DFT results

Formula, Symmetry, Case, Theory, Remark, Result
single Ru adatom at an A step (with a square microfacet) of fcc Co(111), -, -, transition-state theory on r2SCAN+rVV10 with RPBE's prefactor, this method missed its lab check on barriers, hop frequency per pathway along the bottom of the step at 25 °C 3.2e+08 s⁻¹; hop frequency per pathway along the bottom of the step at 100 °C 2e+09 s⁻¹; hop frequency per pathway along the bottom of the step at 250 °C 1.5e+10 s⁻¹; hop frequency per pathway along the bottom of the step at 400 °C 4.8e+10 s⁻¹
amorphous In-Ga mixed oxide with a molar In-to-Ga ratio of 3:1, -, "O atom (bonded to 3 In; 3.23 Å from the defect) at an O vacancy (charge 0; the missing O was bonded to 1 In and 2 Ga; nearest metals Ga at 1.5 Å, In at 1.9 Å, Ga at 2.4 Å, Ga at 2.7 Å and Ga at 3.5 Å)", HSE06 on r2SCAN geometries, such values missed their lab check; a learned potential made the glass, ¹⁷O quadrupole coupling constant (C_Q) 6.12 MHz
bcc Mo(211) with a thin SiC capping layer made by melt-quenching, -, "layer areal density 44 atoms/nm², average of 2 samples, 146 Å² in-plane cell", r2SCAN + Boltzmann transport, this method missed its lab check; a learned potential made the layer, "degree of diffuse electron scattering, 1 - p (0 when purely specular) 0.729; resistivity size-effect coefficient per surface, Δρ × t, thick-film limit, average over current directions 8.36 μΩ cm nm; thickness-normalized surface resistivity contribution, Δρ·t per surface, thick film, [1-1-1] current direction 7.18 μΩ cm nm; thickness-normalized surface resistivity contribution, Δρ·t per surface, thick film, [01-1] current direction 9.54 μΩ cm nm"
RuAl, Pm-3m, "randomly placed Ru vacancies, 6.1 per 100 lattice sites, or 12% of the Ru sites, atoms at rest, averaged over directions", PBEsol + Kubo-Greenwood, not checked against measurements, residual electrical resistivity 41.8 micro-ohm cm; ratio of residual resistivity ρ0 to defect content 6.8 μΩ cm per % of sites
ZB AlN containing 4.17% boron (cation basis), -, "unstressed, disorder represented by a single Al46B2N48 quasirandom cell", r2SCAN+rVV10, -, effective coordination of Al atoms 4.0; mean bond length at Al sites 1.887 Å; effective coordination of B atoms 4.0; mean bond length at B sites 1.668 Å; effective coordination of N atoms 3.9; mean bond length at N sites 1.871 Å
cubic BN, "F-43m, No. 216", "interstitial silicon atom, neutral charge state", PBEsol (partly with r2SCAN force constants) + T-matrix and Boltzmann transport, "the same calculation in r2SCAN missed its lab check; from a small supercell, whose images affect the defect strongly", critical defect concentration for a 10% drop in κL at room temperature 2e+18 cm⁻³; critical defect concentration for a 50% drop in κL at room temperature 2.6e+19 cm⁻³
amorphous InGaZnO4 (cooled at 270 K/ps), -, "O atom (bonded to 3 Ga; 2.22 Å from the defect) at an O vacancy holding one H (charge -1; as H on metal; the missing O was bonded to 2 In and 2 Ga; nearest metals Ga at 1.8 Å, Ga at 2.3 Å, In at 2.5 Å, Zn at 3.4 Å and In at 3.5 Å)", HSE06 on r2SCAN geometries, "such values missed their lab check; a learned potential made the glass; the structure isn't a minimum in HSE06; it may ionize in a larger cell; metals trap two of the electrons, and in HSE06 such forms are almost never as stable as charge +1; includes a lasting rearrangement of the glass", ¹⁷O quadrupole coupling constant (C_Q) 5.32 MHz
C, Fd-3m, "Rh on C's site, charge +1, no free-carrier scattering", r2SCAN + T-matrix and Boltzmann transport, this method missed its lab check on dopants that give free carriers, "κph (T = 300 K, n_def = 1 × 10¹⁷ cm⁻³) 2310 W/m·K; kL (300 K, defect conc. 1e18 cm⁻³) 2170 W/m·K; 300 K lattice thermal conductivity at a defect density of 1E19 cm-3 1560 W/m·K; phonon thermal conductivity at room temperature and a defect density of 1 × 10²⁰ cm⁻³ 549 W/m·K"
an O vacancy with added NH near the interface of amorphous SiO2 on amorphous InGaZnO4 (model 2), -, 3.2 Å into the amorphous InGaZnO4 from interface 1, DFT (r2SCAN), one site in one model; a metastable level in HSE06; the glass itself may hold the carrier; the passivant doesn't stay bonded at the defect; includes a wider rearrangement of the stack; the same calculation in HSE06 missed its lab check, defect level (+2/+1) above EV of a-InGaZnO4 0.06 eV; defect level (+1/0) above EV of a-InGaZnO4 0.02 eV
isolated neutral Co–Ba atom pair, -, "energy: CM frame, scattering: classical, potential: repulsive part, state: lowest found", scalar-relativistic MP2, "not checked against measurements; less sure, as one determinant describes the pair poorly; far from CCSD(T), as second order isn't enough", diffusion cross section at 100 eV 4.14 Å²; diffusion cross section at 300 eV 2.72 Å²; diffusion cross section at 1000 eV 1.55 Å²; diffusion cross section at 3000 eV 0.819 Å²
amorphous InGaZnO_x (In/Ga/Zn molar ratio 1/4/1), -, "O atom (bonded to 2 Ga and 2 Zn; 2.56 Å from the defect) at an O vacancy holding one H (charge +1; as H on metal; the missing O was bonded to 3 Ga; nearest metals Ga at 1.8 Å, Ga at 2.0 Å, Ga at 2.2 Å, Ga at 3.1 Å and Zn at 3.1 Å)", DFT (r2SCAN), "not checked against measurements; a learned potential made the glass; without the cell's charged background, about 0.2 eV higher per unit of positive charge; with the core hole its sign may differ", "initial-state contribution to the O 1s binding energy shift from the average over O atoms in the defect-free film 0.49 eV; O 1s binding energy shift without final-state effects, relative to the same atom in the absence of the defect -0.14 eV"
"NiSi film grown by thermal ALD from sequential Ni(CH2CHCH2)2 and Si2H6 exposures, in that order, on Ni/Si-terminated NiSi(111)", -, "doses: 10 Pa for 2 s then 100 Pa for 10 s, with 5 s purges", a mean-field microkinetic model on optB88-vdW//rev-vdW-DF2 (worse than guessing on published processes), "this model missed its lab check; growth from the precursor alone may be false; the model has no sink for the precursor's carbon, so any that stays limits growth; self-limited growth, off the film's composition, with solid C favoured", net growth per cycle of nickel at a deposition temperature of 300 °C 1.8 atoms/nm²; net growth per cycle of silicon at a deposition temperature of 300 °C 3.5 atoms/nm²
Si, -, "interstitial zinc atom, N_defect = 1E+20 cm-3, zero defect charge", HSE06 (partly with r2SCAN force constants) + T-matrix and Boltzmann transport, "the same calculation in r2SCAN missed its lab check; from a small supercell, whose images affect the defect strongly", "κL (300 K, boundary MFP 20 nm) 13.2 W/m·K; κL (300 K, boundary MFP 100 nm) 24.6 W/m·K; κL (300 K, boundary MFP 1000 nm) 38.2 W/m·K"
SiClOC(CH3)(CHC(CH3)(O))(ads) → SiOC(CH3)(CHC(CH3)(O))(ads) + Cl(ads) on CoSi(100) (Co/Si-terminated), -, -, harmonic transition-state theory on rev-vdW-DF2, "this method missed its lab check on barriers; a lower path, on which other bonds change too, may exist", "log10(kf/s⁻¹) at 200 °C 6.7; log10(kf/s⁻¹) at 300 °C 7.8; log10(kf/s⁻¹) at 400 °C 8.6; log10(k_rev/s⁻¹) at 300 °C, per site at unit coverages 9.5"
"substrate-free ZrO2 film 4 cation layers thick, cut parallel to the (110) plane of the non-polar Pbcn crystal", -, "planes indexed using lattice constants 5.0, 5.6, 5.2 Å, after adsorption of 3 H2O on each face of the 39 Å² cell", one-shot HSE06 on r2SCAN+rVV10 orbitals and geometries, the same calculation in r2SCAN+rVV10 missed its lab check; the Pbcn crystal isn't quite a minimum; it may have no barrier to the lower form; only metastable, "specific surface energy (mean of both faces, relative to the crystal and free H2O at 0 K) -0.2 J/m2; binding energy per adsorbed H2O relative to the pristine film (negative for favorable binding) -1.327 eV"
pristine TiN(100), -, "bis(ethylcyclopentadienyl)ruthenium adsorbed on a full inhibitor layer of bis(dimethylamino)dimethylsilane (bound by SiMe2(NMe2)2 → SiC4H12N* + C2H6N*; 1.1 per nm²), simulation cell cross-section 1.78 nm²", optB88-vdW//r2SCAN+rVV10, not checked against measurements, ΔE_ads for the molecularly adsorbed state (negative = stable) -0.91 eV